Task: estimate the r2SCAN result for a CoWThSi₂(3 1 0) slab [Cccm, no. 66].
Answer: surface energy 1.83 J m-2

Q: What does r2SCAN give for W2FeNiB2 [Pmn21]?
A: The net magnetic moment μ is 0.00 μB/atom.

Task: estimate the r2SCAN result for a FeMnZr(0 3 1) slab [Imma, no. 74].
Answer: surface energy 2.18 J m-2

Task: estimate the r2SCAN result for Pd₂Ca₃C₁₂ [R3̄m, no. 166].
Answer: bulk elastic modulus 136 GPa

Task: estimate the r2SCAN result for AlZn₂Zr [P4/mmm, no. 123].
Answer: G-modulus 77 GPa and E-modulus 188 GPa

Task: estimate the GW (G₀W₀@r2SCAN) result for Rb2LiAlAs2 [Ibam] (start: r²SCAN).
Answer: calculated band gap E_g 2.94 eV

Q: What does r2SCAN give for NiMgLi₈ [R3̄m, no. 166]?
A: The G-modulus is 9 GPa and the E-modulus is 23 GPa.

Q: What does r2SCAN give for an Au₄Ta₃Ti₆C₆(0001) slab [R3̄m, no. 166]?
A: The surface energy is 0.91 J m-2.

Q: What does HSE06 give for SrBeF4 [P21/c]?
A: The calculated band gap E_g is 9.99 eV.

Q: What does r2SCAN give for HoPd2Ge [Pnma]?
A: The ΔH_f is -0.95 eV/atom.

Q: What does HSE06 give for Ra2RuH6 [Fm-3m]?
A: The calculated band gap E_g is 3.13 eV.

Task: estimate the r2SCAN result for a Ti₃GaTl₉O₁₂(1 0 0) slab [Pm, no. 6].
Answer: surface energy 0.25 J m-2

Task: estimate the r2SCAN+rVV10 result for ZrTiFeNiSb2 [R3m].
Answer: ΔH_f -0.62 eV/atom

Task: estimate the the study of doping limits (r2SCAN, against HSE06's band edges) result for CaEr2S4 [Pnma].
Answer: n-type pinning energy below the CBM -0.53 eV, Fermi-level limit for hole doping, measured upward from the top of the valence band 0.89 eV and min(n-type doping limit below CBM, p-type doping limit above VBM) -0.53 eV

Task: estimate the HSE06 result for SnPd₂Ba₄O₈ [Immm, no. 71].
Answer: ΔH_f -2.00 eV/atom

Q: What does optB86b-vdW give for CuLuO₂ [R3̄m, no. 166]?
A: The ΔH_f is -2.48 eV/atom.